At the GGA-PBE level, CsRbO6Cl2 (space group R3m) shows a conduction-band effective mass of 1.71 mₑ. According to RPBE, a substitutional fluorine impurity at the oxygen site in ZnO (space group P42/mnm, #136) (1-in-16 replacement) (remark: doubtful: it includes the strain energy of another functional's geometry) has an energy of substitution of -0.12 eV. According to r²SCAN, VB (space group Fm-3m, #225) has a DOS within ~0.4 eV of EF of 0.241 states/eV per atom. According to GGA-PBE, VHfN2(11-20) surface (space group P-6m2, #187) (8.8 Å thin film) (remark: doubtful: it includes the strain energy of another functional's geometry) has a γ_surf of 2.05 J/m^2. At the LDA level, Nb3CrS6 (space group P6322, #182) shows a DOS within ~0.4 eV of EF of 0.299 states/eV per atom, a spin polarisation of the electronic states near the Fermi level of 36.82 % and a highest spin magnetic moment among all atomic sites of 2.558 Bohr magnetons. At the LDA level, Co2PdSi6(10-11) surface (space group P-3m1, #164) (6.2 Å thin film) shows a γ_surf of 1.37 J/m^2. According to SevenNet-0+D3(BJ) (machine-learned potential), ordered SnS0.5Se1.5 (space group P2/m, #10) has a bulk modulus B0 of 36 GPa. According to LDA, a sheet of ordered Hf0.5Ti0.5SSe (remark: doubtful) has an E_vac − EF of 5.72 eV. At the GFN1-xTB (tight binding) level, Ga2InPAs2 (space group Imm2, #44) shows an alloy formation enthalpy from the Imm2 parent compounds Ga3PAs2 and In3PAs2 of -168.0 meV atom⁻¹. According to LDA, a neutral Te-on-Cd antisite in zinc-blende CdTe (space group F-43m) (32-atom cell) has a computed largest gap near EF of 0.551 eV and a computed energy of the lowest unoccupied state relative to the highest occupied state of 0.551 eV. In experiments on undoped CdTe (F-43m), the band gap is 1.44 eV (298 K). At the GGA-PBE level, ordered Si1.5Ge0.5C (space group Pmm2, #25) shows a DOS within ~0.4 eV of EF of 0.137 states/eV per atom. At the r²SCAN level, the (010) surface of CoNiSi2 (space group Pmn21) (10.3 Å film) shows a γ_surf of 2.85 J/m^2. At the LDA level, ordered Cd0.5Zn0.5S0.5Se0.5(11-20) surface (space group P3m1, #156) (8.2 Å thin film) shows an ionization energy of 5.99 eV. At the MACE-MPA-0 (machine-learned potential) level, a neutral germanium vacancy (next to 4 Ge) in GeSi2 (space group P3m1, #156) (Ge-rich limit, 36-atom supercell) shows a ΔEf of 1.78 eV. At the MACE-MPA-0 (machine-learned potential) level, CdYCsN2 (space group P222, #16) shows a ΔHf of -0.23 eV per atom. According to GGA-PBEsol, NbTi2N3(001) surface (space group Immm, #71) (18.2 Å thin film) has an E_vac − EF of 3.48 eV. At the LDA level, the (010) surface of ZrP2 (space group Pnma) (7.0 Å film) shows an E_vac − EF of 4.67 eV. According to HSE, a neutral selenium vacancy in ordered Sn0.5Ge0.5Se0.5Te0.5 (space group R3m, #160) (supercell size: 28 atoms) has a computed largest gap near EF of 0.451 eV and a computed energy of the lowest unoccupied state relative to the highest occupied state of 0.190 eV. At the SevenNet-0 (machine-learned potential) level, ZrGeO4 (space group I-4m2) shows a ΔHf of -2.39 eV per atom. According to GGA-PBEsol, a substitutional silicon impurity at the indium site in ordered Sc0.25In0.25Al0.5N (space group I-4, #82) (1-in-4 doping, with -1% equibiaxial strain parallel to (001)) has an energy of substitution of -0.72 eV. At the MACE-MPA-0+D3(BJ) (machine-learned potential) level, Sn5MgO6 (space group Pm, #6) shows a bulk modulus B0 of 49 GPa. According to GGA-PBEsol, Hg2MgTe3 (space group I-4m2, #119) (remark: doubtful: the gap is so narrow that the bands may be crossed or inverted) has a computed energy band gap of 0.12 eV. According to GGA-PBE, ordered Ga0.5Al0.5P0.5Sb0.5 (space group R3m, #160) has an a-axis lattice constant of 4.131 Å and a unit cell dimension c of 20.38 Å. At the LAK level, a substitutional oxygen impurity at the nitrogen site (next to 1 Ge and 2 Si) in ordered Ge0.5Si2.5N4 (space group I-4, #82) (1-in-16 replacement) (remark: doubtful: it includes the strain energy of another functional's geometry) shows an energy of substitution of 0.09 eV. At the PBE+D3 level, a neutral silicon vacancy in β-Si3N4 (Si-rich limit, 28-atom supercell) (remark: doubtful: it includes the strain energy of another functional's geometry) shows a ΔEf of 11.21 eV. According to GGA-PBE, Ga substituting for Ge in Ge2SiN4 (space group I-42d) (1 in 8) has a total magnetic moment per cell of 1 Bohr magnetons and a highest spin magnetic moment among all atomic sites of 0.040 Bohr magnetons. According to revPBE, CuPt-ordered Ga0.5Al0.5As(11-20) surface (8.0 Å thin film) has an ionization energy of 5.09 eV. According to LDA, the (11-20) surface of Mg4SSe3 (space group P-6m2) (4.5 Å film) (remark: doubtful: it includes the strain energy of another functional's geometry) has a γ_surf of 0.53 J/m^2. At the GGA-PBE level, Pd2CoMn(110) surface (space group Pmmm, #47) (8.9 Å thin film) shows a nearest-neighbor distance averaged over all atoms of 2.571 Å, a film thickness t from the outermost nuclear positions of 6.784 Å and a min. internuclear distance of 2.421 Å. According to HSE, ordered Zr0.5Ti0.5O2(001) surface (space group P2/c, #13) (5.1 Å thin film) has an electron affinity (EA) of 2.67 eV. At the MACE-MPA-0 (machine-learned potential) level, ordered LiSn0.75Ge0.25NO (space group P1, #1) shows a Voigt–Reuss–Hill shear modulus of 40.58 GPa, a Young's modulus (Voigt–Reuss–Hill average) of 101.0 GPa, a highest Γ-point phonon frequency of the simulation cell of 694.7 cm-1, an alloy formation enthalpy from the Pca21 parent compounds LiSnNO and LiGeNO of 2.178 meV atom⁻¹, a νH of 0.244 and a polycrystalline longitudinal sound velocity of 5.102 km/s. According to GGA-PBE, AuPt(10-10) surface (space group R-3m, #166) (6.6 Å thin film) has a nearest-neighbor distance averaged over all atoms of 2.755 Å, a film thickness t from the outermost nuclear positions of 5.111 Å and a min. internuclear distance of 2.697 Å.